Calculated properties

NaCl-type Al0.83Sc0.17N with O substituting 12.5% of the anions, charge-balanced by vacancies on 4.17% of the cation sites, stress-free, one quasi-random Al38Sc8N42O6 cell / r2SCAN meta-GGA (remark: the same calculation in r2SCAN+rVV10 missed its lab check) / energy referenced to the wurtzite polymorph: 227.3 meV per formula unit
single Te atom adsorbed on a suspended 2H-WTe2 monolayer / r2SCAN+rVV10 (remark: not checked against measurements) / binding energy of the free neutral atom to the sheet (positive if bound): 1.32 eV
diamond cubic Si, substitutional nickel impurity, charge +1, spin 1/2, about C3v symmetry, nucleus: Si with 4 Si at 2.35 to 2.36 Å, 5.87 Å from the atom with the most spin, mean of 3 alike / r2SCAN on HSE06 geometries (remark: sensitive to the k-mesh; the isotropic part lacks core polarization) / Si-29 contact hyperfine constant: -16.4 MHz / ²⁹Si anisotropic HFCC A_aniso (A∥ = A_iso + 2A_aniso): -4.03 MHz
interstitial boron within the layer of free-standing single-layer 2H-WSe2 / r2SCAN+rVV10 (remark: the same atoms are lower as another defect; not checked against measurements) / binding energy of the free neutral atom to the sheet (positive if bound): 3.27 eV
the gas-phase dissociative electron attachment e⁻ + TiCl(NH2)2 → TiCl(NH2)⁻ + NH2 / ωB97M-V//ωB97X-D3(BJ) (remark: not checked against measurements) / thermochemical threshold at 0 K: 3.09 eV
abstraction RhCl(CO)2(g) + SiCl3(g) → Rh(CO)2(g) + SiCl4(g) / transition-state theory with Eckart tunneling on r2SCAN-D4//ωB97X-D3(BJ) (remark: not checked against measurements; in ωB97M-V at 300 °C it's limited by collisions, so only an upper bound; part of the path wasn't followed, so the barrier may be higher; overstated, as the saddle lies below the reactants) / log10 of the high-pressure-limit rate constant (cm³ molecule⁻¹ s⁻¹) at 100 °C: -9.6 / log10 of the high-pressure-limit rate constant (cm³ molecule⁻¹ s⁻¹) at 200 °C: -9.6 / log10 of the high-pressure-limit rate constant (cm³ molecule⁻¹ s⁻¹) at 300 °C: -9.5 / log10 of the high-pressure-limit rate constant (cm³ molecule⁻¹ s⁻¹) at 400 °C: -9.5
antipolar orthorhombic (Pbca) HfO2 with Sn on 3.12% of cation sites and uncompensated O vacancies on 1.56% of O sites, stress-free, one quasi-random Hf31SnO63 cell / HSE06 on r2SCAN+rVV10 geometries (remark: not checked against measurements) / ΔE vs. Pca2_1: -7.1 meV per formula unit
gas-phase dissociation GaMe(OAc) → Ga(OAc) + CH3 / r2SCAN-D4//ωB97X-D3(BJ) (remark: not checked against measurements) / 0 K bond dissociation energy: 1.10 eV
Si–Si bond rupture on H₂O attack in aqueous medium (silicon represented by the cluster SiH2(OH)–Si(SiH3)3), 3 further explicit waters, in pure water, direct path with no adduct / ωB97M-V/C-PCM//B3LYP-D4 (remark: this method missed its lab check) / G_rel of the reactant complex (RC) at 25 °C, with the infinitely separated reactants set to zero: 16.7 kJ/mol / free-energy barrier from the infinitely separated reactants to the first TS at 25 °C (Si–O bond formation, Si–Si bond rupture and H transfer): 84.9 kJ/mol / ΔG of the intermediate vs. separated reactants (bond broken, new group bound to the center, 25 °C): 58.4 kJ/mol / free energy of the product complex with respect to the isolated reactants at 25 °C: -69.4 kJ/mol
interstitial O in a stack of monoclinic ZrO2(010) between TiN(001) electrodes with 5.5 more O per nm², 4.3 Å from the electrode's outer plane at interface 1, in the monoclinic ZrO2, 9.2×10¹³ per cm² / r2SCAN meta-GGA (remark: one site in one model; the defect moves or rebonds away from this site; includes a wider rearrangement of the stack; only its sign was checked against measurements) / electron Schottky barrier shift (positive if the effective work function rises): 0.14 eV
α-cristobalite SiO2(101) with 4.9 single silanols per nm², etch step (*O)3Si(NH2) + HF(g) + H2O(g) → (*O)3SiF + H2O(g) + NH3(g) (HF replacing NH2, with H2O as the proton's relay), 1.63 nm² cell / HSE06-D3(BJ)//r2SCAN+rVV10 / calculated thin-slab bandgap (before the etch step, surface states included): 6.96 eV / slab HOMO energy vs. vacuum before the reaction step: -8.25 eV / slab conduction band minimum (CBM) including surface states, relative to vacuum, before reaction: -1.28 eV / calculated thin-slab band gap including surface states after the reaction step and removal of any gaseous product: 7.65 eV / highest occupied energy level of the slab relative to vacuum after the reaction step and removal of any gaseous product: -9.14 eV / slab LUMO energy vs. vacuum after reaction, with any gas-phase product removed: -1.49 eV
C-type Sc2O3, gallium-for-scandium substitution, on the 8a site with 6 O neighbours at a mean 2.12 Å / DD-RSH-CAM (remark: a lower state may be missing; the host's gap may be too wide) / (0/-2) CTL above the VBM: 6.33 eV / (0/-2) CTL below the CBM: 0.94 eV
electron-attachment-induced CO loss from gas-phase Mo(CO)5(N2) giving Mo(CO)4(N2)⁻ / PBE0-D3(BJ)//ωB97X-D3(BJ) (remark: not checked against measurements) / thermochemical threshold at 0 K: -0.16 eV
ZrRhSn in P-62m, hexagonal, r2SCAN structure / r2SCAN with spin–orbit coupling / ρ₀λ product along a (constant mean free path approximation): 242 ×10⁻¹⁶ Ω m² / ρλ along the c axis at constant λ: 12.9 ×10⁻¹⁶ Ω m² / resistivity scaling figure of merit ρλ (constant-λ approximation, from orientation-averaged σ): 35.0 ×10⁻¹⁶ Ω m²
TiSi2 in Cmcm, orthorhombic, silicon self-interstitial, in an open site, not as a dumbbell, lowest such form found / PBEsol + dilute-defect thermodynamics with r2SCAN vibrations (remark: not checked against measurements) / log10 c_eq (per lattice site) at 400 °C, stoichiometric composition: -29.9 / base-10 logarithm of the equilibrium number of defects per lattice site at 400 °C in off-stoichiometric material with 0.2 at.% excess silicon: -27.2 / base-10 logarithm of the equilibrium number of defects per lattice site at 400 °C in off-stoichiometric material with 0.2 at.% excess titanium: -34.2
amorphous TiO2 surface bearing 4.1 OH groups per nm², reaction O-H* + HfCp(OMe)3 → O-Hf(C5H5)(OMe)2* + MeOH (HfCp(OMe)3 = (cyclopentadienyl)trimethoxohafnium), 1.46 nm² cell, gas at 10 Pa / transition-state theory on HSE06-D3(BJ)//r2SCAN+rVV10 (remark: not checked against measurements; one patch of a glass that a learned potential made; with estimated vibrations) / Arrhenius desorption energy E_des of the gaseous product, T = 250 °C: 1.16 eV / log10(k_des/s⁻¹) of the gaseous product at 250 °C: 7.2
(100) face of iridium with one boron atom incorporated substitutionally in its first atomic layer, B relaxes off the site / BEEF-vdW on rescaled rev-vdW-DF2 geometries (remark: the same calculation in rev-vdW-DF2 missed its lab check on pure metals; the real surface reconstructs, unlike this one) / substitution energy E_sub with BH3 gas minus 3/2 H2 as the B reservoir and solid Ir as the Ir reservoir: -1.13 eV / segregation energy E_seg with respect to the same type of site at a depth of 3.8 Å (negative if this site is favoured): -1.85 eV
coherently strained Ti on V(100), 2 monolayers / r2SCAN+rVV10 (remark: the slab's magnetism may be an artefact) / Φ: 4.07 eV / minimum interatomic distance between the first monolayer and substrate V: 2.74 Å / unsigned Hirshfeld spin moment per atom in the outermost layer: 0.95 μ_B / d-band center of the top layer relative to the Fermi level: 1.20 eV
gas-phase ion-pair formation e⁻ + GaH2(SMe) → GaH(SMe)⁺ + H⁻ + e⁻ / B2GP-PLYP-D3(BJ)//ωB97X-D3(BJ) (remark: not checked against measurements) / thermochemical threshold at 0 K: 9.60 eV
dissociation of adsorbed CH2NH2 into adsorbed CHNH2 and H on the Al/Rh-terminated RhAl(110) surface / harmonic transition-state theory on rev-vdW-DF2 (remark: this method missed its lab check on barriers) / log10 of the rate constant of the forward reaction in s⁻¹ at 200 °C: 7.5 / log10 of the rate constant of the forward reaction in s⁻¹ at 300 °C: 8.4 / log10 of the rate constant of the forward reaction in s⁻¹ at 400 °C: 9.1 / log10 k_b (s⁻¹ per site, unit coverages) at 300 °C: 7.0
gas-phase reaction GeF4(SMe2) → GeF4 + Me2S / a collision-limit estimate on ωB97M-V//PBE0-D3(BJ) (remark: not checked against measurements) / maximum possible log10 k∞ at 200 °C, k∞ in s⁻¹: 12.7
aqueous cleavage of the Si-O bond of SiF3-OAs(OH)2 (a cluster model of arsenic-doped oxide) by water (helped by H3PO4), 3 further explicit waters, etchant at 1 mol/L, associative path / B3LYP-D4/C-PCM (remark: this method missed its lab check) / G(top) − G(bottom) at 25 °C for the two points that set the ωB97M-V barrier: 21.3 kJ/mol
gaseous [MgF2]2, name: magnesium difluoride dimer / PBE0-D3(BJ)//ωB97X-D3(BJ) / vertical ionisation energy (VIE): 12.15 eV
bare amorphous InGaZnO4, surface Zn atom (bonded to 3 O, and to Cl of the adsorbate; 1.7 Å below the adsorbate-free surface's top heavy atom) beside reacted BCl3 (split into BCl2 (on O and Zn) and Cl (on Ga)), coverage 0.86 per nm² / r2SCAN ΔSCF on r2SCAN+rVV10 geometries (remark: its lab check passed, but had no case like this; one small patch, and a learned potential made the glass; other products may be lower) / XPS chemical shift of Zn 2p3/2 from the substrate component: 0.52 eV / ΔBE_initial(Zn 2p3/2) vs. substrate peak: 0.43 eV / Zn 2p3/2 XPS shift due to final-state effects, measured from the substrate's own peak: 0.09 eV
InAs (F-43m) at a substitutional Be doping level of 6.6×10²⁰ cm⁻³ (In-site dopant fraction x = 3.7%), periodic array of neutral dopants, at the undoped r2SCAN+rVV10 lattice, no spin-orbit coupling / r2SCAN meta-GGA (remark: the same calculation in HSE06 missed its lab check) / Burstein–Moss shift of the undoped host at the same hole concentration in the rigid-band approximation: 0.431 eV / optical mass m_opt of the pristine host in the rigid-band approximation (RBA) at equivalent hole doping: 0.478 m0 / unscreened plasma energy of the undoped host in the rigid-band approximation at the same hole concentration: 1.38 eV
a free-standing (011) film of 8 cation layers cut from monoclinic (P21/c) ZrO2, with 1 NH3 taken up on each face per 38 Å² cell / one-shot HSE06 on r2SCAN+rVV10 orbitals and geometries (remark: not checked against measurements) / specific surface energy (mean of both faces, relative to the crystal and free NH3 at 0 K): 0.84 J m⁻² / formation energy relative to monoclinic P21/c bulk and gas-phase NH3 at 0 K: 249.6 meV per cation / [E(slab + n NH3) − E(bare slab) − n E(NH3)]/n: -1.521 eV
(1-100) GaN capped with Si3N4, Ga atom (bonded to 4 N at 1.94 to 1.96 Å; 6.3 Å into the GaN from the interface) in a stack / PBEsol ΔSCF on HSE06 geometries (remark: atoms' shifts narrowly missed their lab check; one small model of the interface) / E_B − ⟨E_B⟩ for Ga 2p (average taken inside the GaN): -0.01 eV / Ga 2p BE shift due to initial-state effects, relative to the average BE inside the GaN: -0.01 eV / final-state (relaxation) component of the Ga 2p chemical shift referenced to the mean peak position inside the GaN: 0.00 eV
free-standing (-111) slab of monoclinic (P21/c) Hf0.5Zr0.5O2 with 5 cation layers, Hf and Zr in alternate planes, with 1 NH3 taken up on each face per 44 Å² cell / one-shot HSE06 on r2SCAN+rVV10 orbitals and geometries (remark: not checked against measurements) / specific surface energy (mean of both faces, relative to the crystal and free NH3 at 0 K): 0.72 J m⁻² / formation energy relative to monoclinic P21/c bulk and gas-phase NH3 at 0 K: 197.1 meV per cation / [E(slab + n NH3) − E(bare slab) − n E(NH3)]/n: -0.999 eV
H-free amorphous silicon oxycarbide (9% C) with one extra Mo atom, Fermi level at mid-gap / PBEsol on r2SCAN geometries (remark: not checked against measurements; the glass is a bond-switching model; no lower charge was tried) / most stable charge state: 0.00 e
gas-phase reaction MoO2Br2 + Si(OCH3)(OSiH3)3 → MoO2(CH3O)Br + SiBr(OSiH3)3, second reactant: a molecular model of a methoxy group; surface modeled: silica / transition-state theory with Eckart tunneling on PW6B95-D3(BJ)//ωB97X-D3(BJ) (remark: not checked against measurements; part of the path wasn't followed, so the barrier may be higher) / log10 of the high-pressure-limit rate constant (cm³ molecule⁻¹ s⁻¹) at 100 °C: -27.4 / log10 of the high-pressure-limit rate constant (cm³ molecule⁻¹ s⁻¹) at 200 °C: -25.3 / log10 of the high-pressure-limit rate constant (cm³ molecule⁻¹ s⁻¹) at 300 °C: -23.8 / log10 of the high-pressure-limit rate constant (cm³ molecule⁻¹ s⁻¹) at 400 °C: -22.8
CHOH on the Al-terminated (100) surface of RuAl / optB88-vdW//rev-vdW-DF2 (remark: the same calculation in rev-vdW-DF2 missed its lab check) / formation energy w.r.t. CH4(g) + H2O(g) + H2(g): 1.78 eV
HfO2 in P21/c, baddeleyite structure, axes a < b < c, β = 100°, in tension along [001], other stresses relaxed / r2SCAN meta-GGA / lateral strain in the [010] direction at 7.8% elongation: -2.9 %